Ti on Nb's site in amorphous Ni60Nb40, mean over sites by r2SCAN (remark: this method missed its lab check; a learned potential made the glass; only 2 sites gave a value; sites were chosen for an easy hop of the host's atom) => activation energy of the vacancy hop relative to Nb's own (barrier difference less binding) -0.25 eV